First-principles data

the reaction cyclo[CH(CH3)CH2CH2CH2CH2]* → cyclo[C(CH3)CH2CH2CH2CH2]* + H* on Ru(0001) by RPBE//rev-vdW-DF2 (remark: not checked against measurements) => reaction energy (each species adsorbed separately) 0.65 eV
Al(CH3)F(ads) → Al(CH3)(ads) + F(ads) on the Mo(321) surface by optB88-vdW//rev-vdW-DF2 (remark: this method puts whole depositions too far uphill) => reaction energy (each species adsorbed separately) -0.29 eV